formula & system & method & remark & result \\
\hline
amorphous In-Zn oxide (In:Zn = 1:5) & Zn atom (bonded to 5 O; 3.91 Å from the defect) at an O vacancy (charge 0; the missing O was bonded to 4 Zn; nearest metals Zn at 1.5 Å, Zn at 1.8 Å, Zn at 2.0 Å, Zn at 2.4 Å and Zn at 3.2 Å) & HSE06 on r²SCAN geometries & such values missed their lab check; a learned potential made the glass & QCC C_Q for Zn-67 15.0 MHz \\
wurtzite GaN & $\mathrm{F_{N}}$–$\mathrm{B_{Ga}}$, charge 0, atom: N with 1 B at 1.61 Å and 3 Ga at 1.95 to 2.01 Å, 1.6 Å from the defect & PBEsol ΔSCF on r²SCAN geometries & such values missed their lab check & N 1s binding energy shift with respect to the pristine bulk 0.21 eV \\
5-layer stack of BN in Ab Ba Ac Cb Bc stacking & site order: bottom to top, uppercase = anion & r²SCAN+rVV10 & not checked against measurements & valence-band maximum (VBM) energy referenced to the upper vacuum level, at a fraction 0.95 of the path from Γ to K -5.845 eV; VBM weight on layer 1 from the bottom 61 %; VBM weight on layer 2 from the bottom 38 %; VBM weight on layer 3 from the bottom 1 %; VBM weight on layer 4 from the bottom 0.00 %; VBM weight on layer 5 from the bottom 0.00 % \\
the reaction Al(acac)(CH3)2* → Al(acac)(CH3)* + CH3* on Al-terminated RuAl(100) & acac: acetylacetonate & harmonic transition-state theory on rev-vdW-DF2 & this method missed its lab check on barriers; no saddle, as the path falls straight to the products & log10 of the forward rate coefficient in s⁻¹ at 200 °C 7.6; log10 of the forward rate coefficient in s⁻¹ at 300 °C 8.3; log10 of the forward rate coefficient in s⁻¹ at 400 °C 8.8; base-10 logarithm of the per-site reverse rate constant in s⁻¹ at 300 °C and unit coverages 7.8; log10 of the reactive sticking coefficient at 300 °C 0.0 \\
an isolated pair of neutral Ba and Bi atoms & lowest electronic state found, spin-unrestricted & scalar-relativistic r²SCAN & - & ⟨S²⟩ value at R = 2.6 Å 0.76; ⟨S²⟩ value at R = 2.8 Å 0.76 \\
α-quartz SiO$_2$ & point defect $\mathrm{Ir_{Si}}$, charge 0, spin 3/2, about C1 symmetry, nucleus: O with 1 Si at 1.61 Å and 1 Ir at 1.84 Å, part of the defect, 1.84 Å from the atom with the most spin & HSE06 hybrid DFT & - & smallest-magnitude principal value of the ¹⁷O hyperfine tensor 8.14 MHz; oxygen-17 hyperfine interaction tensor eigenvalue with the middle absolute value -8.19 MHz; ¹⁷O principal hyperfine coupling constant (largest in magnitude) -18.5 MHz; core-polarization contribution to the ¹⁷O isotropic hyperfine coupling constant 11.6 MHz \\
surface-fluorinated α-Al$_2$O$_3$(0001), 15.3 F nm⁻² & ligand transfer F* + Sn(acac)2 → acac* + SnF(acac), which hands acac to a top Al atom (originally bonded to 3 O and 3 F), 1.37 nm² supercell & rev-vdW-DF2//r²SCAN+rVV10 & not checked against measurements & initial-state adsorption energy E$_{ads}$ (negative values indicate binding) -0.56 eV; energy of the separated products relative to the separated reactants 1.36 eV \\
B at the Σ13 (510)[001] symmetric tilt grain boundary in bcc Mo & most favorable interstitial site, 1 solute per 0.76 nm² of boundary & r2SCAN meta-GGA & this method missed its lab check & segregation energy from interstitial solution in bulk molybdenum (negative when the solute is bound) -3.96 eV \\
amorphous form of InGaZnO$_4$ & Ga atom (bonded to 4 O; 2.40 Å from the defect) at interstitial H (charge -1; as a hydroxyl; nearest metals Ga at 2.4 Å, Ga at 2.5 Å, Zn at 2.8 Å, Ga at 2.9 Å and Ga at 3.1 Å) & HSE06 on r²SCAN geometries & such values missed their lab check; a learned potential made the glass; metals trap two of the electrons, and in HSE06 such forms are almost never as stable as charge +1 & C_Q(⁷¹Ga) 20.0 MHz \\
gas-phase reaction WCl4 → WCl3 + Cl & - & CCSD(T)//PBE0-D3(BJ) & - & ΔH$_{diss}$(298 K) of the bond 357.4 kJ mol⁻¹ \\
porous OSG (SiCOH) with CH3/Si = 2/3 (Si$_{27}$C$_{18}$O$_{45}$H$_{54}$ cell) & one H2O molecule, min.-energy site, 1 cell, d(center–nearest atom) = 2.34 Å in pristine glass, min. contact d(H···O) = 1.99 Å & PBE0-D3(BJ) on r²SCAN+rVV10 geometries & not checked against measurements; the glass is a bond-switching model & dissolution energy (referenced to the free gas, negative if favorable) -0.46 eV \\
zirconium–tin neutral-atom pair in isolation & lowest electronic state found, head-on collision, vs. center-of-mass energy & scalar-relativistic CCSD(T) & not checked against measurements; less sure, as one determinant describes the pair poorly & distance of closest approach at 3 eV 1.985 Å; distance of closest approach at 10 eV 1.780 Å; distance of closest approach at 3000 eV 0.494 Å \\